DFT results

## Nb2NiSn in P4/mmm
r2SCAN results
E$_{f}$: -0.1 eV/atom

## LiBaMg2AlSi3O10F2 in P1
r2SCAN results
electron effective mass: 0.56 m₀

## hexagonal CoRu$_{3}$ in P$\bar{6}$m2
r2SCAN results
average Bader volume of Co: 11.0 Å3
average Bader volume of Ru: 13.6 Å3

## tetragonal La$_{2}$MgSn$_{9}$ in P4/mmm
r2SCAN results
lanthanum 5d occupation number per atom: 2.4
occupied La 5d band center relative to the Fermi level: -2.87 eV
lanthanum 4f occupation number per atom: 0.2
occupied La 4f band center relative to the Fermi level: -1.27 eV
tin 5s occupation number per atom: 1.6
occupied Sn 5s band center relative to the Fermi level: -6.95 eV

## tetragonal Cs$_{2}$TeBr$_{4}$Cl$_{2}$ in I4/mmm
r2SCAN+rVV10 results
electron effective mass: 0.49 m₀

## triclinic C$_{11}$H$_{14}$AuCl$_{4}$NOS in P$\bar{1}$
r2SCAN+rVV10 results
E_above_hull: 180 meV/atom
cohesive energy E$_{c}$: 4.39 eV/atom
ρ: 2.36 g/cm³
spin-orbit-corrected formation energy per atom: -0.229 eV/atom

## triclinic C$_{14}$H$_{16}$AuS$_{6}$ in P$\bar{1}$
r2SCAN+rVV10 results
N_5d(E$_{F}$) of Au in states/(eV·Au atom): 0.067
N_2p(E$_{F}$) of C in states/(eV·C atom): 0.058
N_1s(E$_{F}$) of H in states/(eV·H atom): 0.002
N_3p(E$_{F}$) of S in states/(eV·S atom): 0.20

## Mn3Pd12Sb in P4/mmm
r2SCAN results
compression modulus: 163 GPa

## orthorhombic RhPtZn$_{6}$ in Fmmm
r2SCAN results
reflectance (λ = 450 nm): 57 %
reflectance (λ = 550 nm): 63 %
reflectance (λ = 633 nm): 69 %
reflectance (λ = 650 nm): 70 %

## Ni2VGe in P21/m
r2SCAN results
elastic tensor component C$_{46}$: 8.4 GPa

## rhombohedral RbNa$_{2}$Au$_{3}$As$_{2}$ in R$\bar{3}$m
r2SCAN+rVV10 results
magnitude of the Na quadrupole coupling constant: 0.306 MHz
highest ν$_{NQR}$(Na): 0.153 MHz
electric field gradient V$_{zz}$ at As: 2.37 ×10²¹ V/m²
As-site field-gradient asymmetry parameter: 0.00
magnitude of the As quadrupole coupling constant: 17.8 MHz
highest ν$_{NQR}$(As): 8.91 MHz

## RaGa(BO3)F2 in P63/m
r2SCAN results
ab-plane effective electron mass: 0.44 m₀
m$_{e}$* along c: 0.45 m₀

## Ca2LaPt in Pnma
r2SCAN results
N(E$_{F}$) including spin-orbit coupling: 0.95 per eV per atom
E$_{coh}$ (SOC): 3.90 eV/atom

## hexagonal Cu$_{10}$Ge$_{3}$ in P6$_{3}$
r2SCAN results
average Bader volume of Cu: 11.8 Å3
average Bader volume of Ge: 15.0 Å3

## K2NpCl6 in C2/m
r2SCAN+U results
mean Bader effective charge Q$_{B}$ of K: 0.89 e
mean Bader effective charge Q$_{B}$ of Np: 2.33 e
mean Bader effective charge Q$_{B}$ of Cl: -0.69 e

## C13H10NO2P in C2
r2SCAN+rVV10 results
oxygen 2p occupation number per atom: 4.8
centroid of the occupied O 2p PDOS (E$_{VBM}$ = 0): -2.49 eV
nitrogen 2p occupation number per atom: 4.1
centroid of the occupied N 2p PDOS (E$_{VBM}$ = 0): -4.83 eV

## tetragonal TiNbMnFe in P4mm
r2SCAN results
real part of the dielectric function at 633 nm: 16
imaginary permittivity ε″ at 633 nm: 37

## monoclinic LiCrAmF$_{6}$ in P2$_{1}$/c
r2SCAN+U results
m$_{e}$* (12° from [100]): 5.2 m₀
electron effective mass along b: 17 m₀
conduction-band effective mass at 12° from the normal to the (001) plane: 27 m₀

## MoMnP2 in P63/mmc
r2SCAN results
net magnetic moment μ: 0.0 Bohr magnetons per atom

## LaAg2TeO6 in P21/c
r2SCAN results
N(E$_{F}$) including spin-orbit coupling: 0.22 per eV per atom

## tetragonal CoPd$_{12}$Cu$_{3}$ in P4/mmm
r2SCAN results
magnetisation μ$_{0M}$: 0.22 T
P(E$_{F}$): -25 %

## olivine Li$_{2}$ZnCl$_{4}$
HSE06 results
calculated lowest direct bandgap: 6.27 eV
calculated E$_{gap}$ with SO coupling: 6.24 eV

## hexagonal Ti$_{6}$Ge$_{2}$As in P$\bar{6}$2m
r2SCAN results
average Bader volume of Ti: 12.3 Å3
average Bader volume of Ge: 24.2 Å3
average Bader volume of As: 22.9 Å3

## orthorhombic EuHgGeSe$_{4}$ in Ama2
r2SCAN+rVV10 results
hydrostatic pressure coefficient of the energy gap: -8.7 meV/GPa
calculated band gap volume deformation potential: 0.32 eV
calculated dE_g^dir/d ln V: 0.38 eV
d ln μ/d ln V of the magnetic moment μ: 0.04
bulk modulus −V(∂P/∂V): 36.7 GPa

## rhombohedral MnBO$_{3}$ in R$\bar{3}$
r2SCAN+U results
density of states effective mass for electrons: 6.2 m₀
300 K effective density of conduction-band states N$_{C}$: 3.8e+20 cm^-3
E(next same-spin CB) − E(lowest CB): 0.11 eV
E$_{CBM}$(opposite spin) − E$_{CBM}$: 1.33 eV
effective mass (holes): 1.4 m₀
hole DOS mass m$_{dh}$: 2.5 m₀

## IrPt4Cu3 in I4/mmm
r2SCAN results
E$_{f}$: -0.1 eV/atom

## triclinic C$_{11}$H$_{9}$F$_{3}$N$_{4}$O$_{2}$ in P$\bar{1}$
r2SCAN+rVV10 results
effective electron mass in the a direction: 5.9 m₀

## Y2NiPdO6 in C2/m
r2SCAN+U results
Néel transition temperature: 51 K
mean-field ordering temperature: 61 K
paramagnetic Curie–Weiss temperature: -56 K
magnon bandwidth: 17 meV
max. magnon speed: 10 km/s
magnon velocity (minimum): 8.2 km/s

## orthorhombic MgNiB$_{4}$ in Cmmm
r2SCAN results
ε$_{2}$ at 3 eV excluding the intraband (Drude) term: 11
ε$_{2}$ at 5 eV excluding the intraband (Drude) term: 6.9

## tetragonal CeBiNSe$_{2}$ in P4/nmm
r2SCAN+rVV10 shifted to the HSE06 gap results
refractive index at 589 nm (E ⊥ c): 3.71
refractive index at 589 nm for light polarized along c: 4.05

## rhombohedral Ba$_{3}$MgRhO$_{6}$ in R$\bar{3}$c
r2SCAN results
effective density of states at the valence band edge at 300 K: 7.6e+19 cm^-3
ΔE to next VB (same spin): 0.11 eV
energy distance to the opposite-spin VBM: 0.23 eV

## Sr4ZnGa3 in Pmm2
r2SCAN results
remark: metallic, and in good metals electrons carry most of the heat
ratio of bulk to shear moduli (K/G): 1.92
longitudinal speed of sound: 3.50 km/s
transverse wave speed c$_{T}$: 1.94 km/s
Debye velocity: 2.16 km/s
Debye characteristic temperature: 204 K
minimum lattice thermal conductivity κ$_{min}$: 0.41 W/m·K